With PBEsol, we obtain for the (10-11) surface of HfFe6Sn6 (P6/mmm) (12.2 Å film) (remark: not the ground state) a surface energy of 1.22 J/m2.
Calculations on the (110) surface of Sr2Ca2Mg (I4/mmm) (14.7 Å film) with PBEsol yield a surface energy of 0.48 J/m2.
With MS-PBEl, we obtain for the (110) surface of Ni3AsS (Pmc21) (9.5 Å film) (remark: doubtful: it includes the strain energy of another functional's geometry) a surface energy of 0.93 J/m2.
Calculations on the delta′-dititanium nitride(101) surface (t_film = 14.9 Å) with PET-MAD-S 1.6 (machine-learned potential) yield a surface energy of 2.57 J/m2.
Calculations on the hexagonal NbMnAs(10-10) surface (P-62m) (t_film = 22.3 Å) with PET-OMat-S (machine-learned potential) (remark: not the ground state) yield a surface energy of 1.75 J/m2.
With PBEsol, we obtain for the rhombohedral HgZn4Te5(11-20) surface (R3m) (t_film = 8.7 Å) a surface energy of 0.27 J/m2.
With PET-OMat-S (machine-learned potential), we obtain for the orthorhombic CrIrCo2(110) surface (Cmcm) (t_film = 8.8 Å) a surface energy of 2.59 J/m2.
With PBEsol, we obtain for the orthorhombic RhPt2B(100) surface (Pmmn) (t_film = 6.9 Å) a surface energy of 2.41 J/m2.
With r²SCAN, we obtain for the (001) surface plane of tetragonal AlP (aluminium phosphide) (P4_2/mnm) (t_film = 3.9 Å) a surface energy of 0.84 J/m2.
With r²SCAN, we obtain for the orthorhombic Sc4HfN5(010) surface (Immm) (t_film = 4.5 Å) a surface energy of 1.52 J/m2.
Calculations on the monoclinic Ge2Bi2Se5(010) surface (Cm) (t_film = 5.7 Å) with PET-OMAD-S (machine-learned potential) yield a surface energy of 0.13 J/m2.
Calculations on the rhombohedral BaPdNiZn(11-20) surface (R3m) (t_film = 6.5 Å) with PBEsol yield a surface energy of 1.01 J/m2.
With mBEEF, we obtain for the (110) surface of SrPb2F6 (Immm) (10.1 Å film) (remark: doubtful: it includes the strain energy of another functional's geometry) a surface energy of 0.31 J/m2.
With optB88-vdW, we obtain for the orthorhombic Pb4SnSe2Te3(100) surface (Imm2) (t_film = 8.9 Å) (remark: doubtful: it includes the strain energy of another functional's geometry) a surface energy of 0.33 J/m2.
Calculations on the (110) surface plane of orthorhombic Zn2SnO4 (zinc orthostannate) (Cmmm) (t_film = 14.4 Å) with rigid-ion Morse (force field) yield a surface energy of 0.85 J/m2.
Calculations on the (010) surface plane of monoclinic Fe2P2O7 (iron(II) pyrophosphate) (C2/m) (t_film = 8.0 Å) with PBEsol yield a surface energy of 0.37 J/m2.
Calculations on the monoclinic B5As3Sb2(100) surface (C2) (t_film = 15.7 Å) with PET-MAD-S 1.6 (machine-learned potential) yield a surface energy of 1.69 J/m2.
With PBEsol, we obtain for the monoclinic HfGeN2O(010) surface (Cc) (t_film = 9.3 Å) (remark: doubtful: the cells may differ in a second way, such as a distortion that only some of them made, so their differences needn't come from the stated change) a surface energy of 1.44 J/m2.
Calculations on the tetragonal Mg5Rh4Pt(110) surface (P4/mmm) (t_film = 8.7 Å) with HSE06 (remark: doubtful: it includes the strain energy of another functional's geometry) yield a surface energy of 1.62 J/m2.
Calculations on the (110) surface of Ag2PbBr4 (C2/m) (12.7 Å film) with HSE06 (remark: doubtful: it includes the strain energy of another functional's geometry) yield a surface energy of 0.15 J/m2.
Calculations on the hexagonal Pd2Bi(10-10) surface (P-62m) (t_film = 13.3 Å) with HSEsol (remark: doubtful: it includes the strain energy of another functional's geometry) yield a surface energy of 1.00 J/m2.
Calculations on the trigonal RuCu2Al6(0001) surface (P-3m1) (t_film = 10.2 Å) with r²SCAN+SOC (remark: doubtful: it includes the strain energy of another functional's geometry) yield a surface energy of 1.41 J/m2.
With r²SCAN, we obtain for the tetragonal PdPb2(100) surface (I4/mcm) (t_film = 17.2 Å) a surface energy of 0.55 J/m2.
Calculations on the orthorhombic CaAg2TeSe4(110) surface (Imma) (t_film = 8.5 Å) with LDA (remark: doubtful: it includes the strain energy of another functional's geometry) yield a surface energy of 0.42 J/m2.
With LDA, we obtain for the tetragonal YbRu2Ge2(100) surface (I4/mmm) (t_film = 10.5 Å) (remark: doubtful: it includes the strain energy of another functional's geometry) a surface energy of 2.05 J/m2.
Calculations on the (010) surface of Ag6ZnGa5 (C2/m) (13.1 Å film) with r²SCAN yield a surface energy of 0.73 J/m2.
With PBEsol, we obtain for the (100) surface of Ca4BiTe2I (I4/mmm) (15.8 Å film) a surface energy of 0.35 J/m2.
With TM, we obtain for the orthorhombic Sc2Se2Te(100) surface (Immm) (t_film = 3.9 Å) (remark: doubtful: it includes the strain energy of another functional's geometry) a surface energy of 0.71 J/m2.
Calculations on the tetragonal AcZnPO(100) surface (P4/nmm) (t_film = 6.1 Å) with HISS (remark: doubtful: it includes the strain energy of another functional's geometry) yield a surface energy of 1.03 J/m2.
With BEEF-vdW, we obtain for the orthorhombic In3N2P(100) surface (Imm2) (t_film = 5.6 Å) (remark: doubtful: it includes the strain energy of another functional's geometry) a surface energy of 0.94 J/m2.
Calculations on the (110) surface of PaCl4 (I41/amd) (11.7 Å film) with SevenNet-0 (machine-learned potential) yield a surface energy of 0.13 J/m2.
With PBEsol, we obtain for the (100) surface of SrPdMnGe2 (I-4m2) (6.4 Å film) a surface energy of 1.24 J/m2.